Computed values

formula; symmetry; system; theory; result
Ge3Si (11-20); R3m, #160; 9.8 Å layer with hydrogen surface passivation; PBE+D3; EA 3.2 eV
BiAsN2F2; C2/c, #15; isolated sheet, 2-layer slab; HSE06@PBE; calculated min. direct gap 3.285 eV
WMo3S8; Cm, #8; isolated sheet, 2-layer slab; r2SCAN+rVV10; hole effective mass m_h* harmonically averaged over directions 1.036 m₀
half-Heusler CdCuSb; -; neutral Cd-on-Cu antisite defect (Cd_Cu), 24-atom supercell, referenced to the pure elements; PBEsol; defect formation enthalpy ΔH_f 0.7 eV